DFT results

Calculations on a SiO$_{2}$(101) (I$\bar{4}$2d)/rhombohedral YOF(0001) stack with r2SCAN+rVV10 with HSE06 band edges yield a VBO (SiO$_{2}$ relative to YOF) of -1.02 eV and a CBO (SiO$_{2}$ relative to YOF) of 0.15 eV.
Calculations on tetragonal Ni$_{3}$P(110) deposited on rhombohedral RbHoS$_{2}$(10$\bar{1}$4) with r2SCAN+rVV10 (remark: this method failed a lab check: work of separation) yield a work per unit area to separate the interface into two free surfaces of 0.96 J/m2.
Calculations on a film of crystalline Ir on Al$_{2}$O$_{3}$, with 4.5 interfacial O atoms per nm² with r2SCAN meta-GGA (remark: a learned potential made the glass) yield a Φ$_{m}$ of the separated electrode of 6.179 eV and a rigid work of separation of 1.564 J/m2.
With r2SCAN+rVV10 with HSE06 band edges, we obtain for a tetragonal CuGaTe$_{2}$(103)/monoclinic Al$_{2}$O$_{3}$(100) stack a VBO (CuGaTe$_{2}$ relative to Al$_{2}$O$_{3}$) of 3.20 eV and a CBO (CuGaTe$_{2}$ relative to Al$_{2}$O$_{3}$) of -2.24 eV.
With HSE06 + SOC, we obtain for In$_{0.6875}$Al$_{0.1875}$Ga$_{0.125}$As/Hg$_{0.4375}$Cd$_{0.0625}$Mg$_{0.5}$S$_{0.8125}$Se$_{0.125}$Te$_{0.0625}$ grown on InP(110) (remark: this method failed a lab check: barrier for electrons) a CBO (Hg$_{0.4375}$Cd$_{0.0625}$Mg$_{0.5}$S$_{0.8125}$Se$_{0.125}$Te$_{0.0625}$ relative to In$_{0.6875}$Al$_{0.1875}$Ga$_{0.125}$As) of -0.141 eV.
With HSE06 + SOC, we obtain for AlGaN (Al content 75%)/AlGaN (Al content 43.75%) grown on Al$_{0.4375}$Ga$_{0.5625}$N(0001) (remark: this method failed a lab check: barrier for holes) a VBO (Al$_{0.75}$Ga$_{0.25}$N relative to Al$_{0.4375}$Ga$_{0.5625}$N) of -0.168 eV.
With r2SCAN+rVV10, we obtain for Si$_{2}$N$_{2}$O(110) covered by Pb(001) (remark: this method failed its lab check) a reversible work per unit area to separate the interface into two free surfaces of 0.81 J/m2, a work of adhesion W$_{ad}$ (at most 2γ_metal) of 0.81 J/m2 and a contact angle of 42 degrees.
With r2SCAN+rVV10 with HSE06 band edges, we obtain for Ti(0001) on Sc2Si2O7(110) (thortveitite structure) a Schottky barrier Φ$_{n}$ of 1.27 eV.
Calculations on D03 Fe$_{3}$Si(111) deposited on InSe(0001) (P$\bar{6}$m2) with r2SCAN+rVV10 yield a shortest interfacial contact distance of 2.38 Å and a dipole potential step across the interface of -1.56 eV.
With HSE06 + SOC, we obtain for GaN/AlGaN (Al content 12.5%) grown on AlN(0001) a CBO (Al$_{0.125}$Ga$_{0.875}$N relative to GaN) of 0.146 eV, a calculated energy gap of GaN of 3.325 eV and a calculated energy gap of Al$_{0.125}$Ga$_{0.875}$N of 3.584 eV.
Calculations on KMgF$_{3}$(110) covered by Rh(111) with r2SCAN+rVV10 yield a metal–substrate distance of 2.19 Å.
Calculations on a chalcopyrite MgGeAs$_{2}$(100)/monoclinic Al$_{2}$O$_{3}$(100) stack with r2SCAN+rVV10 with HSE06 band edges yield a VBO (MgGeAs$_{2}$ relative to Al$_{2}$O$_{3}$) of 3.48 eV and a CBO (MgGeAs$_{2}$ relative to Al$_{2}$O$_{3}$) of -1.64 eV.
With r2SCAN meta-GGA, we obtain for the Si(111)/V$_{3}$Pt interface an interface energy of 0.36 J/m2.
With r2SCAN with HSE06 band edges, we obtain for the Ga$_{2}$AsP(110)/NbIr interface (remark: this method failed its lab check) a Schottky barrier Φ$_{n}$ of 0.88 eV and a Schottky barrier Φ$_{p}$ of 0.93 eV.
Calculations on Al(111) on TaN(001) (rock salt structure) with r2SCAN+rVV10 (remark: this method failed its lab check) yield a contact angle of 16 degrees.
With r2SCAN with HSE06 band edges, we obtain for the Si(111)/YCu$_{5}$ interface (remark: this method failed its lab check) a Schottky barrier Φ$_{n}$ of 0.45 eV and a Schottky barrier Φ$_{p}$ of 0.67 eV.
Calculations on Pm-3n W(100) on I4/mcm Fe2B(001) with r2SCAN+rVV10 yield a work per unit area to separate the interface into two free surfaces of 6.17 J/m2, a shortest interfacial contact distance of 2.18 Å and a work function difference (W minus Fe$_{2}$B) of -0.40 eV.
Calculations on the Si(110)/ScIn$_{3}$ interface with r2SCAN with HSE06 band edges (remark: this method failed its lab check) yield a Schottky barrier Φ$_{n}$ of 0.34 eV and a Schottky barrier Φ$_{p}$ of 0.78 eV.
Calculations on the AlGaN$_{2}$(0001)/HfSi$_{2}$ interface with r2SCAN meta-GGA yield an interface energy of 1.12 J/m2.
Calculations on CeO$_{2}$(111) covered by Os(0001) with r2SCAN+rVV10 with HSE06 band edges yield a Schottky barrier Φ$_{n}$ of 0.84 eV.
With r2SCAN+rVV10 with HSE06 band edges, we obtain for I-42d CuGaS2(110) on I4/mmm Rb2CaH4(001) a VBO (CuGaS$_{2}$ relative to Rb$_{2}$CaH$_{4}$) of 0.20 eV and a CBO (CuGaS$_{2}$ relative to Rb$_{2}$CaH$_{4}$) of -2.05 eV.
Calculations on half-Heusler YNiSb(110) deposited on rutile CoF$_{2}$(100) with r2SCAN+rVV10 yield a work per unit area to separate the interface into two free surfaces of 1.69 J/m2, a shortest interfacial contact distance of 2.16 Å and a dipole potential step across the interface of -1.26 eV.
Calculations on the InP(100)/TaB interface with r2SCAN with HSE06 band edges (remark: this method failed its lab check) yield a Schottky barrier Φ$_{n}$ of 0.47 eV and a Schottky barrier Φ$_{p}$ of 0.86 eV.
With r2SCAN+rVV10, we obtain for tetragonal Ca$_{4}$As$_{2}$O(001) deposited on cubic PbSe(100) a work per unit area to separate the interface into two free surfaces of 1.13 J/m2, a shortest interfacial contact distance of 2.82 Å and a dipole potential step across the interface of -1.21 eV.
Calculations on the 2D heterostructure PtSeS/WSSe with r2SCAN+rVV10 with HSE06 band edges (remark: this method failed a lab check: barrier for holes) yield a VBO (WSSe relative to PtSeS) of 1.396 eV.
With r2SCAN meta-GGA, we obtain for the Si(100)/Y$_{5}$Ge$_{3}$ interface an interface energy of 0.33 J/m2.
With r2SCAN+rVV10, we obtain for Ir(111) on SrO(001) (rock salt structure) (remark: this method failed a lab check: a work of adhesion's change between two substrates) a reversible work per unit area to separate the interface into two free surfaces of 1.03 J/m2, a work of adhesion W$_{ad}$ (at most 2γ_metal) of 1.03 J/m2 and a contact angle of 130 degrees.
Calculations on ZrSi2-type HfGe$_{2}$(021) on top of cubic GaAs(110) with r2SCAN+rVV10 with HSE06 band edges (remark: this method failed a lab check: a barrier's change between two metals on one substrate) yield a Schottky barrier Φ$_{n}$ of 0.63 eV and a Schottky barrier Φ$_{p}$ of 0.67 eV.
With r2SCAN+rVV10 with HSE06 band edges, we obtain for a cubic CsH(100)/rhombohedral CuInO$_{2}$(01$\bar{1}$2) stack a VBO (CsH relative to CuInO$_{2}$) of -0.33 eV and a CBO (CsH relative to CuInO$_{2}$) of 1.20 eV.
With r2SCAN+rVV10 with HSE06 band edges, we obtain for a rock-salt MgO(100)/cubic ErAuSn(100) stack (remark: 4f levels left out) a VBO (MgO relative to ErAuSn) of -3.45 eV and a CBO (MgO relative to ErAuSn) of 3.22 eV.
With r2SCAN with HSE06 band edges, we obtain for TaV2 on In2AsP(110) (remark: this method failed its lab check) a Schottky barrier Φ$_{n}$ of -0.07 eV and a Schottky barrier Φ$_{p}$ of 0.82 eV.
Calculations on η′-Cu$_{6}$Sn$_{5}$(100) on top of rhombohedral ScBO$_{3}$(10$\bar{1}$4) with r2SCAN+rVV10 with HSE06 band edges (remark: this method failed a lab check: a barrier's change between two metals on one substrate) yield a Schottky barrier Φ$_{n}$ of 2.02 eV and a Schottky barrier Φ$_{p}$ of 4.30 eV.